La6AuSe5 (C2/m) by r2SCAN+rVV10 => first-neighbor distance r(La–Se) 3.04 angstrom, first-neighbor distance r(La–Au) 3.05 angstrom